First-principles data

- hydroxylated α-Al2O3(0001), with 15.3 bridging OH per nm², band of the bend of OH bonded to two Al and Ti (mixed with the bend of OH bonded to two Al; the highest in wavenumber of 4 such; one mode per cell) at the reacting site after the step O-SiMe3* + TiCl4 → O-TiCl3* + SiMe3Cl (earlier: SiMe3(NMe2) binds at O-H and loses NMe2 as HNMe2), 1.4 nm² cell: r2SCAN+rVV10 (remark: such values missed their lab check in r2SCAN+rVV10; the product may have lower forms) harmonic frequency ω 1140 cm⁻¹, harmonic vibrational frequency upon H-to-D isotopic substitution 838 cm⁻¹
- wurtzite zinc monoxide (P6₃mc, no. 186), Li substitutional on Zn next to an Al substitutional on Zn, charge 0, Cs symmetry, local vibrational mode: the 3rd highest of 10, mainly a stretch of O-Al: r²SCAN (remark: its lab check passed, but had no case like this) harmonic frequency ω 669 cm⁻¹
- Ru(0001) + 1/4 ML O (hcp hollows, 2×2), gain peak (mostly the symmetric C-H stretch of CH3 bonded to Ru) in the infrared difference spectrum (after less before, reacting groups only, field normal to the surface, 20 cm-1 line width) of the step InMe3 → InMe2* + Me*, 1.0 nm² per periodic cell: r2SCAN+rVV10 (remark: such values missed their lab check in r2SCAN+rVV10; the product may have lower forms) harmonic frequency ω 2935 cm⁻¹
- Ir(111)-(2×2)-O (fcc hollow, 1/4 ML), band of the antisymmetric Pt-C stretch of CH3 bonded to Pt (one mode per cell) at the reacting site after the step Pt(MeCp)Me3 → C9H15Pt* + H* (Pt(MeCp)Me3 dissociates at a C-H bond of the ring's methyl), 1.0 nm² per periodic cell: rev-vdW-DF2 (remark: such values missed their lab check in r2SCAN+rVV10; the product may have lower forms) harmonic frequency ω 540 cm⁻¹
- hydroxylated α-cristobalite SiO₂(101) (single silanols, 4.9 OH/nm²), band of the rock of CH3 bonded to N (mixed with the bend of NH bonded to C and Hf; the lower in wavenumber of 2 such; one mode per cell) at the reacting site after the step O-HfCl3* + MeNH2 → O-HfCl2(NHMe)* + HCl (earlier: HfCl4 binds at O-H and loses Cl as HCl), 1.6 nm² per periodic cell: GGA-PBEsol (remark: such values missed their lab check in r2SCAN+rVV10; another conformer than in r2SCAN+rVV10; the product may have lower forms) harmonic frequency ω 1003 cm⁻¹
- cubic Y2O3 (Ia-3), F on O's site next to Si on Y's site, charge 0, C1 symmetry, local vibrational mode: the 3rd highest of 3: RPBE at r2SCAN's lattice (remark: its lab check passed, but had no case like this) harmonic frequency ω 686 cm⁻¹
- adsorbate-free Cu(100), band of the Mo-Cl stretch of Cl bonded to Mo (one mode per cell) at the reacting site after the step MoO2Cl2 → MoO2Cl* + Cl*, 1.0 nm² per periodic cell: rev-vdW-DF2 (remark: such values missed their lab check in r2SCAN+rVV10; the product may have lower forms) harmonic frequency ω 404 cm⁻¹
- bare MgO(100), band of the antisymmetric deformation of CH3 bonded to Si (mixed with the antisymmetric deformation of CH3 bonded to N; 3 modes per cell) at the reacting site after the step SiMe3(NMe2) → SiMe3* + NMe2*, 1.4 nm² cell: rev-vdW-DF2 (remark: such values missed their lab check in r2SCAN+rVV10; the product may have lower forms) intensity-weighted mean harmonic frequency 1394 cm⁻¹